r²SCAN+U gives Co2Fe3Nb(PO4)6 (space group R3) a P–O nearest-neighbor distance of 1.50 Å, a Fe–O nearest-neighbor distance of 1.91 Å, a Nb–O nearest-neighbor distance of 1.91 Å and a Co–O nearest-neighbor distance of 2.11 Å.
r²SCAN+U gives AgFeF5 (space group C2/c) a Fe–F nearest-neighbor distance of 1.89 Å and an Ag–F nearest-neighbor distance of 2.08 Å.
DFT-r2SCAN predicts that BaCo2Ga5 (space group Immm) has a Co–Ga nearest-neighbor distance of 2.25 Å and a Ba–Ga nearest-neighbor distance of 3.44 Å.
r²SCAN+U predicts that Sr4CoFeO8 (space group Cmmm) has a Fe–O nearest-neighbor distance of 1.87 Å, a Co–O nearest-neighbor distance of 1.90 Å and a Sr–O nearest-neighbor distance of 2.48 Å.
DFT-r2SCAN predicts that Ti2NiC (space group Cmcm) has a Ti–C nearest-neighbor distance of 2.06 Å and a shortest Ni–Ni distance of 2.36 Å.
DFT-r2SCAN predicts that Ca8Ir2Pd (space group Cm) has a Ca–Ir nearest-neighbor distance of 2.84 Å and a Ca–Pd nearest-neighbor distance of 3.06 Å.
DFT-r2SCAN predicts that La12Rh6In (space group Im-3) has a La–Rh nearest-neighbor distance of 2.69 Å and a La–In nearest-neighbor distance of 3.75 Å.
r²SCAN+rVV10 gives C18H15Cl3N2Zn (space group P-1) a N–H nearest-neighbor distance of 1.02 Å, a H–C nearest-neighbor distance of 1.08 Å, a N–C nearest-neighbor distance of 1.33 Å, a shortest C–C distance of 1.37 Å, a N–Zn nearest-neighbor distance of 2.06 Å and a Zn–Cl nearest-neighbor distance of 2.24 Å.
DFT-r2SCAN gives NpBe2Si2 (space group P4/nmm) a Be–Si nearest-neighbor distance of 2.25 Å and a Np–Si nearest-neighbor distance of 3.00 Å.
DFT-r2SCAN predicts that La6RuIr2Au (space group R3) has a La–Ru nearest-neighbor distance of 2.83 Å, a La–Ir nearest-neighbor distance of 2.91 Å and a La–Au nearest-neighbor distance of 3.09 Å.
DFT-r2SCAN gives Ti6NbAl3 (space group P21/m) a Ti–Nb nearest-neighbor distance of 2.68 Å, a Ti–Al nearest-neighbor distance of 2.75 Å and a shortest Ti–Ti distance of 2.78 Å.
r²SCAN+rVV10 predicts that Cu2UBr6 (space group C2/c) has a Cu–Br nearest-neighbor distance of 2.34 Å and a U–Br nearest-neighbor distance of 2.79 Å.
DFT-r2SCAN predicts that K6BiF12 (space group R-3) has a Bi–F nearest-neighbor distance of 2.01 Å and a K–F nearest-neighbor distance of 2.52 Å.
DFT-r2SCAN predicts that Ca2Pd9Ga3 (space group C2/c) has a Pd–Ga nearest-neighbor distance of 2.48 Å and a Ca–Pd nearest-neighbor distance of 2.96 Å.
DFT-r2SCAN gives MoIr5Al4 (space group P4/mmm) an Ir–Al nearest-neighbor distance of 2.56 Å and a Mo–Ir nearest-neighbor distance of 2.78 Å.
DFT-r2SCAN predicts that CoSn6Sb (space group C2/m) has a Co–Sn nearest-neighbor distance of 2.49 Å, a shortest Sn–Sn distance of 2.91 Å and a Sn–Sb nearest-neighbor distance of 2.97 Å.
r²SCAN+rVV10 gives Cs3NaSe2 (space group Ibam) a Na–Se nearest-neighbor distance of 2.99 Å and a Cs–Se nearest-neighbor distance of 3.49 Å.
r²SCAN+rVV10 predicts that K2LiBaBr5 (space group Cmc21) has a Li–Br nearest-neighbor distance of 2.48 Å, a K–Br nearest-neighbor distance of 3.20 Å and a Ba–Br nearest-neighbor distance of 3.26 Å.
r²SCAN+rVV10 predicts that K3La2DyTe6 (space group C2/m) has a Dy–Te nearest-neighbor distance of 3.11 Å, a La–Te nearest-neighbor distance of 3.23 Å and a K–Te nearest-neighbor distance of 3.48 Å.
r²SCAN+rVV10 gives SrCa2SnS4 (space group P2/m) a Ca–S nearest-neighbor distance of 2.85 Å, a Sn–S nearest-neighbor distance of 2.94 Å and a Sr–S nearest-neighbor distance of 2.96 Å.
r²SCAN+U+rVV10 predicts that (NH4)2Be2NiF8·6H2O (space group P21/c) has a H–O nearest-neighbor distance of 0.98 Å, a N–H nearest-neighbor distance of 1.03 Å, a Be–F nearest-neighbor distance of 1.54 Å and a Ni–O nearest-neighbor distance of 2.02 Å.
r²SCAN+rVV10 predicts that K3Cu2HgCl9 (space group C2/m) has a Cu–Cl nearest-neighbor distance of 2.34 Å, a Hg–Cl nearest-neighbor distance of 2.58 Å and a K–Cl nearest-neighbor distance of 3.39 Å.
r²SCAN+rVV10 predicts that C28H32N16 (space group P-1) has a C–H nearest-neighbor distance of 1.08 Å, a shortest N–N distance of 1.31 Å, a C–N nearest-neighbor distance of 1.33 Å and a shortest C–C distance of 1.38 Å.
r²SCAN+rVV10 gives Tl5AtCl4 (space group C2/m) a Tl–Cl nearest-neighbor distance of 3.05 Å and a Tl–At nearest-neighbor distance of 3.48 Å.